Task: estimate the DD-PBE0 on HSE06 geometries result for palladium substituting for zirconium in monoclinic ZrO₂ (charge -3, spin 1/2, about C1 symmetry, nucleus: Pd with 4 O at 2.09 to 2.26 Å, part of the defect and with the most spin) (remark: transition-metal guests' couplings missed their lab check; the orbital term is left out, and may be large).
Answer: isotropic ¹⁰⁵Pd hyperfine coupling a 134 MHz and axial ¹⁰⁵Pd hyperfine coupling b (A∥ = a + 2b) 43.2 MHz

Q: What does r2SCAN + Kubo-Greenwood on PBEsol geometries give for randomly placed Mo atoms on Ti sites in TiN (space group Fm-3m) (12.0 per 100 lattice sites, or 24% of the Ti sites, atoms at rest, averaged over directions)?
A: The residual resistivity is 120 μΩ cm and the residual resistivity per defect concentration is 10 μΩ cm per % of sites.

Q: What does r2SCAN give for an O atom (bonded to 3 Ga; 3.64 Å from the defect) (the lower in coupling of 2 such) at interstitial H (charge +1; as a hydroxyl; nearest metals Ga at 2.3 Å, Ga at 2.4 Å, Ga at 2.6 Å, Ga at 3.3 Å and Ga at 3.3 Å) in amorphous Ga-Zn-O with Ga:Zn = 2:1 (remark: such values missed their lab check; a learned potential made the glass; the sign means little, as η is near 1)?
A: The quadrupole coupling C_Q of ¹⁷O is 4.26 MHz and the field-gradient asymmetry η is 0.93.

Task: estimate the r2SCAN result for an In atom (bonded to 5 O; 3.47 Å from the defect) at an O vacancy (charge 0; the missing O was bonded to 1 In, 1 Ga and 1 Zn; nearest metals In at 1.8 Å, Ga at 2.0 Å, Zn at 2.2 Å, In at 3.3 Å and In at 3.5 Å) in amorphous In-Ga-Zn oxide (In:Ga:Zn = 2:3:1) (remark: such values missed their lab check, which had only other elements; a learned potential made the glass; includes a lasting rearrangement of the glass).
Answer: quadrupole coupling C_Q of ¹¹⁵In 191 MHz and field-gradient asymmetry η 0.83

Task: estimate the TASK on r2SCAN geometries result for cubic SrTiO3 (Pm-3m) with Nb on 12.5% of the Ti sites (2.1×10²¹ cm⁻³) (periodic array of neutral dopants, at the undoped r2SCAN lattice, no spin-orbit coupling) (remark: not checked against measurements; forms that distort the whole host were lower).
Answer: shift of the valence band edge on doping (aligned at the host's cores) -0.177 eV, spectral weight kept by the valence band edge 99 %, share of the valence band edge on Nb 0.0 %, shift of the conduction band edge on doping (aligned at the host's cores) -0.010 eV, spectral weight kept by the conduction band edge 84 % and share of the conduction band edge on Nb 19 %

Task: estimate the RPBE result for interstitial C at the Σ7 (321)[-111] symmetric tilt grain boundary in bcc W (one C atom per 0.38 nm² of boundary, pulled along its normal at 0 K with the lateral lattice held, 60-site bicrystal 5.5 Å across at its narrowest with boundaries 13 Å apart, strain counted from the clean bicrystal's length, tension positive) (remark: a rearranged structure's, as it has already given way in part).
Answer: normal stress (at 12% strain) 23.9 GPa, normal stress (at 15% strain) 26.3 GPa, normal stress (at 16.5% strain) 26.8 GPa and normal stress (at 18% strain) 23.2 GPa

Q: What does HSE06 at r2SCAN's lattice give for a complex of silicon substituting for hafnium and scandium substituting for hafnium in o-HfO₂ (space group Pca2₁, orthorhombic) (charge -1, C1 symmetry, local vibrational mode: the highest of 2) (remark: its lab check passed, but had no case like this; the structure may be metastable in r2SCAN)?
A: The harmonic wavenumber is 862 cm-1.

Task: estimate the rev-vdW-DF2 result for the reaction AlH2(CH2CHCH2)* → AlH(CH2CHCH2)* + H* on Al-terminated Ni2Al3(10-11) (remark: this method missed its lab check; the barrier may be too low, as DFT didn't follow the whole path).
Answer: activation barrier from the adsorbed reactant 0.57 eV and energy of the transition state relative to the gas-phase reactant -2.09 eV

Task: estimate the HSE06 result for Zn on Si's site near the interface of amorphous SiO2 on amorphous InGaZnO4 (model 2) (1.9 Å into the amorphous SiO2 from interface 2, at a site bonded to 4 O) (remark: one site in one model; this method missed its lab check).
Answer: isotropic O-17 hyperfine coupling of the atom with the most spin (charge state -1) -32.9 MHz

Q: What does r2SCAN give for an Ti atom dissolved interstitially in amorphous HfAl₂O₅ (for q = +2, averaged over cells with only the lowest-energy site of each counted) (remark: this method missed its lab check; a learned potential made the glass)?
A: The distance from Ti to its nearest atom is 1.93 Å.

Q: What does r2SCAN+rVV10 give for an O vacancy near the interface of amorphous Al2O3 on SnO(001) (7.6 Å into the SnO from interface 2, at a site bonded to 4 Sn, Fermi level at the VBM of SnO, against O2 molecules) (remark: one site in one model; not checked against measurements)?
A: The formation energy (charge +1) is 4.54 eV and the formation energy (charge 0) is 4.31 eV.

Q: What does rev-vdW-DF2 give for an ordered monolayer of the amine C6H7N (R-NH2 → RNH2*, R = phenyl) on (110) face of bare molybdenum (remark: not checked against measurements; a small difference, which magnifies errors)?
A: The reaction energy per added molecule (on going from 4.09 to 4.77 per nm², negative if favourable) is 0.4 eV.

Q: What does rev-vdW-DF2 give for an ordered monolayer of the alkyne C20H38 (R-C≡CH → RCC* + ½ H2, R = octadecyl) on (111) face of bare platinum (grafting density 4.28 molecules/nm², 2 per simulation cell) (remark: this kind of calculation missed its lab check; includes a rearrangement of the surface)?
A: The monolayer thickness (from the uncoated surface's top atom to the molecules', not counting H) is 19.4 Å.

Task: estimate the r2SCAN molecular dynamics result for the recoil ejection of Si from the surface of bare CoSi2(111), ending in a Si-Co-Si trilayer (kick along the outward normal to the Si atom, which has 3 Si-Si and 3 Si-Co bonds to the surface and is outermost, 1.10 nm² cell at 0 K, one trajectory after a recoil of 6.962 eV).
Answer: gain in potential energy (at 89.27 fs) 6.27 eV and gain in potential energy (at 121.07 fs) 6.59 eV

Q: What does ωB97X-D3(BJ) give for gaseous As(NEt2)2(OH)⁻ (doublet, anion of: bis(diethylamino)(hydroxy)arsine) (remark: the ion is at best metastable)?
A: The shortest As-N distance (center to ligand) is 1.880 Å, the longest As-N distance (center to ligand) is 2.035 Å, the As-O distance is 2.057 Å, the N-As-N angle is 87 degrees, the smallest N-As-O angle is 87 degrees and the largest N-As-O angle is 165 degrees.

Q: What does r2SCAN give for an In atom (bonded to 6 O; 3.50 Å from the defect) at an O vacancy holding one H (charge -1; as H on metal; the missing O was bonded to 2 In and 2 Zn; nearest metals Zn at 1.5 Å, In at 1.7 Å, Zn at 2.1 Å, In at 2.5 Å and In at 3.5 Å) in amorphous In-Ga-Zn oxide (In:Ga:Zn = 2:1:3) (remark: not checked against measurements; a learned potential made the glass; it may ionize in a larger cell; metals trap two of the electrons, and in HSE06 such forms are almost never as stable as charge +1; without the cell's charged background, about 0.2 eV higher per unit of positive charge; with the core hole its sign may differ)?
A: The initial-state In 1s binding-energy shift (relative to its element's mean in the defect-free film) is -0.29 eV and the initial-state In 1s binding-energy shift (relative to the same atom without the defect) is -0.08 eV.

Task: estimate the r2SCAN result for a Zn atom (bonded to 4 O; 2.97 Å from the defect) at an O vacancy with one H 4.6 Å away (charge -1; as H on metal; the missing O was bonded to 3 In and 1 Zn; the metals nearest to the vacant site are In at 1.7 Å, In at 2.3 Å, In at 2.5 Å, In at 2.5 Å and Zn at 3.5 Å) in amorphous In-Zn-O with In:Zn = 1:1 (remark: such values missed their lab check; a learned potential made the glass; it may ionize in a larger cell; metals trap two of the electrons, and in HSE06 such forms are almost never as stable as charge +1; the sign means little, as η is near 1).
Answer: quadrupole coupling C_Q of ⁶⁷Zn 15.5 MHz and field-gradient asymmetry η 1

Q: What does HSE06 give for strontium substituting for aluminum in ordered In₀.₁₂₅Al₀.₈₇₅N (space group Cm, monoclinic) (atomically ordered alloy, substitution at the 2a Wyckoff site, 4 neighbouring N atoms, average site–N distance 1.91 Å) (remark: not checked against measurements)?
A: The zero phonon line (electron capture at charge 0) is 3.45 eV, the relaxation energy (electron capture at charge 0) is 0.73 eV, the mean phonon energy (electron capture at charge 0) is 67 meV, the lower bound on the Huang Rhys factor (electron capture at charge 0) is 10.9, the classical barrier to nonradiative capture (electron capture at charge 0) is 2.55 eV and the emission peak if radiative (electron capture at charge 0) is 2.72 eV.

Q: What does r2SCAN+rVV10 give for a shorted capacitor of polar (Pca21) Hf0.5Zr0.5O2 (001) between Ta-ended TaN(111) electrodes (8 cation planes thick, ordered alloy, rock-salt TaN strained to fit the film, abrupt single-domain model, polarization counted from cubic fluorite, with 1/2 H added for each outermost cation at its top interface, polarized toward the top interface, planes counted from the interface that the polarization points away from) (remark: not checked against measurements; an electrode reconstructed)?
A: The mean cation Bader charge in cation plane 1 is 2.28 e, the mean cation Bader charge in cation plane 2 is 2.66 e, the mean cation Bader charge in cation plane 3 is 2.67 e, the mean cation Bader charge in cation plane 4 is 2.67 e, the mean cation Bader charge in cation plane 5 is 2.67 e and the mean cation Bader charge in cation plane 6 is 2.67 e.

Q: What does r2SCAN give for V_O defect in the interface region of a-La₂O₃ on a-SiO₂ (distance to interface 2 = 1.5 Å, in a-La₂O₃, La coordination number 4) (remark: one site in one model; the glass itself may hold the carrier; a lower electronic state wasn't relaxed; a nearby site is lower; a lower state of another sort isn't counted; not converged with the cell's size; the same calculation in HSE06 missed its lab check)?
A: The transition level above valence band of amorphous La2O3 (+1/0) is 2.75 eV.

Q: What does rev-vdW-DF2 give for an ordered monolayer of the thiol C6H6S (R-SH → RS* + H*, R = phenyl, H* on a surface anion) on unpassivated (101̄0) face of wurtzite ZnO (grafting density 2.39 molecules/nm², 2 per simulation cell) (remark: this kind of calculation missed its lab check; such tilts were far too large)?
A: The mean tilt of the tails from the surface normal is 78 degrees.

Task: estimate the optB86b-vdW result for MoSSe bilayer on the AbA BcB-to-AbA CaC sliding path, upper layer Se-Mo-S and lower layer S-Mo-Se (bottom to top) (ε_biaxial = -2%, registry given bottom first, anions in caps) (remark: the same calculation in r2SCAN+rVV10 missed its lab check; sensitive to the choice of valence shells).
Answer: width of a shear domain wall (Frenkel-Kontorova model) 4.45 nm

Task: estimate the r2SCAN on HSE06 geometries result for a complex of an oxygen vacancy and magnesium substituting for hafnium in ordered Hf₀.₅Zr₀.₅O₂ (space group Pc, monoclinic) (polar orthorhombic phase, Hf and Zr in alternate (001) planes, charge +1, spin 1/2, on the O site with 2 Hf and 1 Zr at a mean 2.11 Å, about C1 symmetry, nucleus: Zr with 7 O at 2.10 to 2.22 Å, 2.15 Å from the atom with the most spin) (remark: this charge is never the stable one; the isotropic part is numerically unsure by about 3 MHz; the isotropic part lacks core polarization; in a test radical the isotropic part was over 25% off the all-electron value).
Answer: isotropic ⁹¹Zr hyperfine coupling a 12.0 MHz

Task: estimate the ωB97M-V//ωB97X-D3(BJ) result for the gas-phase protolysis Ir(CH2CHCHCH2)Cp + CH3OH → Ir(CH2CHCHCH2)(CH3O) + CpH (remark: this method missed its lab check on activation energies; the saddle lies below the separated products).
Answer: activation enthalpy at 298 K (from separated reactants, singlet path) 146.3 kJ/mol

Task: estimate the RPBE//rev-vdW-DF2 result for the reaction Ir(hfac)(CO)2(g) + 5/2 H2(g) → Ir(s) + 2 CF3CHO(g) + 2 CO(g) + CH4(g) (hfac: hexafluoroacetylacetonate) (remark: this method missed its lab check, putting depositions too far uphill).
Answer: electronic reaction energy 0.49 eV, reaction free energy with each gas at 1 bar (200 °C) -0.94 eV, reaction free energy with each gas at 1 bar (300 °C) -1.27 eV and reaction free energy with each gas at 1 bar (400 °C) -1.59 eV

Q: What does PBEsol on HSE06 geometries give for palladium substituting for indium in cubic In₂O₃ (charge 0, spin 1/2, on the In site with 6 O at a mean 2.18 Å, about Ci symmetry, nucleus: In with 6 O at 2.14 to 2.24 Å, 3.35 Å from the atom with the most spin, mean of 2 alike, the higher in axial coupling's size of 2 such) (remark: the sign means little, as η is near 1)?
A: The quadrupole coupling eQVzz/h of ¹¹⁵In is -73.8 MHz.

Q: What does PBEsol on HSE06 geometries give for a complex of fluorine in an interstitial position and cadmium substituting for gallium in hexagonal GaN (charge -1, spin 1/2, about C1 symmetry, nucleus: Ga with 4 N at 1.94 to 1.96 Å, 1.96 Å from the atom with the most spin)?
A: The quadrupole coupling eQVzz/h of ⁶⁹Ga is 14.5 MHz and the net spin on the atom (in its Voronoi cell) is -0.003 electrons.

Q: What does BEEF-vdW on rescaled rev-vdW-DF2 geometries give for out-diffusion of nitrogen at the (101̄0) face of ruthenium (3 N* per cell, areal density 4.3 nm⁻², weakest-binding N emerging from its minimum-energy site ≤ 2.15 Å deep to its minimum-energy surface site, other N* staying adsorbed) (remark: not checked against measurements)?
A: The overall barrier (without zero-point energy) is 0.02 eV.

Task: estimate the TASK result for germanium substituting for indium near the interface of amorphous HfO₂ on amorphous In₃GaZn₂O₈ (distance to interface 2 = 0.7 Å, in a-In₃GaZn₂O₈, O coordination number 6) (remark: one site in one model; the same calculation in HSE06 missed its lab check).
Answer: effective correlation energy U (charge 0) -1.12 eV

Task: estimate the DD-PBE0 on HSE06 geometries result for antimony substituting for nitrogen in w-AlN (charge +3, spin 3/2, about C3v symmetry, nucleus: Al with 4 N at 1.84 to 1.96 Å and 1 Al at 2.55 Å, 4.62 Å from the atom with the most spin, mean of 3 alike) (remark: the ground state is unsure; the isotropic part lacks core polarization).
Answer: isotropic ²⁷Al hyperfine coupling a 3.61 MHz and axial ²⁷Al hyperfine coupling b (A∥ = a + 2b) 0.98 MHz

Q: What does HSE06 give for a complex of copper in an interstitial position and nitrogen substituting for oxygen in α-Al₂O₃ (charge +3, spin 3/2, about C1 symmetry, nucleus: O with 4 Al at 1.90 to 2.13 Å and 1 Cu at 1.92 Å, 2.74 Å from the atom with the most spin, mean of 2 alike)?
A: The principal ¹⁷O hyperfine value (smallest in size) is -3.80 MHz, the principal ¹⁷O hyperfine value (middle in size) is -4.30 MHz, the principal ¹⁷O hyperfine value (largest in size) is -31.8 MHz and the core-polarization part of the isotropic ¹⁷O hyperfine coupling is 7.31 MHz.

Q: What does r2SCAN+rVV10 give for cubic (B1) AlN with 2.08% cation-site Ca and 2.08% anion-site O substitution (zero stress, one Al₄₇CaN₄₇O special quasirandom structure (SQS))?
A: The effective coordination number of Al is 6.0, the mean bond length of Al is 2.021 Å, the effective coordination number of Ca is 6.0, the mean bond length of Ca is 2.185 Å, the effective coordination number of N is 5.9 and the mean bond length of N is 2.023 Å.